Simulation summary

| crystal | functional | remark | energy gap to the next level [meV] |
|---|---|---|---|
| Mg-doped GaP (1×10¹³ cm⁻³) under +0.45% strain | VASP (r²SCAN) | the next with an even envelope | 26.0 |
| +0.52% strained GaP with Zn doping of 5 × 10¹⁶ cm⁻³ | VASP (r²SCAN) | the next with an even envelope | 30.2 |